First-principles data

tetragonal Al2CoCu2 (space group I4/mmm) by MACE-MPA-0 (machine-learned potential) => softest optical mode frequency at q = 0 (negative if unstable) 136.8 cm^-1
hexagonal Mo3Rh2Ni (space group P-6m2) by PBEsol => theoretical bandgap energy 0.00 eV
CuZn2P2O8 (space group P-1) by GAM => theoretical bandgap energy 0.69 eV
Ti2Co4Al3 (space group P-3m1) by r2SCAN-L => magnetic moment per atom 0.40 μ_B/atom